Computed values

According to r²SCAN, F at the Σ5 (210)[001] symmetric tilt grain boundary in fcc Cu (most stable site, one solute atom per 0.86 nm²) has a smallest F-Cu spacing around the F solute of 1.98 Å, a net Bader charge of the F solute of -0.77 e and a volume of the Voronoi polyhedron around the F solute of 12.3 Å3.